NiPt2MnFe2 (P4mm) / GGA-PBEsol (remark: not the ground state) / density of states within about 0.4 eV of the Fermi energy: 0.888 states/eV per atom / spin polarization near the Fermi level: -25.70 % / highest spin magnetic moment among all atomic sites: 3.429 Bohr magnetons
Ga2NiCo (P4/mmm), superlattice, 4/4 stacking / DFT-LDA / density of states within about 0.4 eV of the Fermi energy: 0.548 states/eV per atom
NiRh2W (Amm2) / AM05 (remark: doubtful: the average over energy may be far from the value at the Fermi level itself, and can even change the other way) / density of states within about 0.4 eV of the Fermi energy: 0.744 states/eV per atom
Au5Sn (R32) / HSE / density of states within about 0.4 eV of the Fermi energy: 0.236 states/eV per atom
Bi4Se2S (R-3m) / rVV10 / density of states within about 0.4 eV of the Fermi energy: 0.182 states/eV per atom
TaNbMo2C2 (P3m1) / r²SCAN / density of states within about 0.4 eV of the Fermi energy: 0.367 states/eV per atom
MnCrAsP (P21), superlattice, 2/2 stacking / HSE (remark: doubtful: it relaxed to a cell whose proportions differ from the given one's by over 8%) / density of states within about 0.4 eV of the Fermi energy: 0.237 states/eV per atom / spin polarization near the Fermi level: 61.96 % / highest spin magnetic moment among all atomic sites: 4.082 Bohr magnetons
Pd3Pt4Fe (I4/mmm) / r²SCAN / density of states within about 0.4 eV of the Fermi energy: 0.850 states/eV per atom / spin polarization near the Fermi level: -19.48 % / highest spin magnetic moment among all atomic sites: 3.458 Bohr magnetons
MoSnTa2S6Se2 (Pm), superlattice, 1/1 stacking / rev-vdW-DF2 / density of states within about 0.4 eV of the Fermi energy: 0.438 states/eV per atom
HfNi2Si2 (I4/mmm) / optPBE-vdW / density of states within about 0.4 eV of the Fermi energy: 0.560 states/eV per atom
1T-PtSe2 / DFT-LDA (remark: doubtful: it relaxed to a cell whose proportions differ from the given one's by over 8%) / density of states within about 0.4 eV of the Fermi energy: 0.293 states/eV per atom
MnWTa2 (P4/mmm) / DFT-LDA / density of states within about 0.4 eV of the Fermi energy: 0.601 states/eV per atom